Calculated properties

1. KCuNiF6 (potassium copper nickel fluoride) [#166]: r²SCAN+U D_calc 3.92 g cm⁻³